GGA-PBEsol predicts that the CoCu(101̄0) surface (P6₃/mmc) (t_film = 8.5 Å) has an avg. NN distance r_NN of 2.413 Å, a slab thickness between the outermost nuclei of 7.277 Å and a smallest interatomic separation of 2.314 Å.

GGA-PBE predicts that the TiHfCN(110) surface (P4/mmm) (t_film = 11.1 Å) has an avg. NN distance r_NN of 2.142 Å, a slab thickness between the outermost nuclei of 8.945 Å and a smallest interatomic separation of 2.022 Å.

GGA-PBEsol gives the CaMnFeP₂(100) surface (I4̄m2) (t_film = 3.8 Å) (remark: doubtful) an avg. NN distance r_NN of 2.322 Å, a slab thickness between the outermost nuclei of 2.359 Å and a smallest interatomic separation of 2.198 Å.

GGA-PBE gives the Li₂CdSiGe₂(112̄0) surface (R3m) (t_film = 8.7 Å) an avg. NN distance r_NN of 2.562 Å, a slab thickness between the outermost nuclei of 7.282 Å and a smallest interatomic separation of 2.389 Å.

GGA-PBEsol predicts that the (11-20) surface of InGa4P5 (R3m) (5.9 Å film) has an avg. NN distance r_NN of 2.354 Å, a slab thickness between the outermost nuclei of 4.673 Å and a smallest interatomic separation of 2.316 Å.

PBE+D3(BJ) gives a free-standing 2D crystal of PTeAsSe₂ (Cm) (number of layers: 2) an avg. NN distance r_NN of 2.513 Å, a thickness d from the bottommost to the topmost atom of 12.34 Å and an average spacing between neighboring layers of 6.653 Å.

GGA-PBEsol gives a (101̄0) slab of iron palladium (FePd) (R3̄m) (t_film = 6.2 Å) an avg. NN distance r_NN of 2.511 Å, a slab thickness between the outermost nuclei of 5.316 Å and a smallest interatomic separation of 2.394 Å.

GGA-PBE predicts that the (100) surface of Zr2Au (I4/mmm) (8.3 Å film) has an avg. NN distance r_NN of 2.940 Å, a slab thickness between the outermost nuclei of 6.371 Å and a smallest interatomic separation of 2.896 Å.

GGA-PBEsol predicts that the HfZr₂N₃(101̄0) surface (P3̄m1) (t_film = 11.1 Å) has an avg. NN distance r_NN of 2.165 Å, a slab thickness between the outermost nuclei of 9.800 Å and a smallest interatomic separation of 2.019 Å.

GGA-PBEsol predicts that the L11 NiCu(112̄0) surface (t_film = 7.4 Å) has an avg. NN distance r_NN of 2.394 Å, a slab thickness between the outermost nuclei of 6.138 Å and a smallest interatomic separation of 2.337 Å.

GGA-PBEsol gives the Fe₂CoPd(110) surface (P4/mmm) (t_film = 7.6 Å) an avg. NN distance r_NN of 2.439 Å, a slab thickness between the outermost nuclei of 5.800 Å and a smallest interatomic separation of 2.361 Å.

PBE+D3(BJ) gives a free-standing 2D crystal of SnSSe (C2/m) (number of layers: 3) an avg. NN distance r_NN of 2.629 Å, a thickness d from the bottommost to the topmost atom of 15.15 Å and an average spacing between neighboring layers of 5.948 Å.

GGA-PBEsol predicts that the hcp strontium(101̄0) surface (P6₃/mmc) (t_film = 10.9 Å) has an avg. NN distance r_NN of 4.125 Å, a slab thickness between the outermost nuclei of 8.398 Å and a smallest interatomic separation of 4.110 Å.

GGA-PBEsol gives a (111) slab of cobalt (Co) (Fm3̄m) (t_film = 10.0 Å) an avg. NN distance r_NN of 2.423 Å, a slab thickness between the outermost nuclei of 7.960 Å and a smallest interatomic separation of 2.415 Å.

GGA-PBEsol predicts that the L10 iron platinum(110) surface (t_film = 9.5 Å) has an avg. NN distance r_NN of 2.618 Å, a slab thickness between the outermost nuclei of 7.539 Å and a smallest interatomic separation of 2.607 Å.

GGA-PBE predicts that a (110) film of CdSe (about 9 Å thick, with S for the outermost Se) has an avg. NN distance r_NN of 2.549 Å, a thickness d from the bottommost to the topmost atom of 6.601 Å and a distance from a substituent to the closest unsubstituted atom of the slab of 2.515 Å.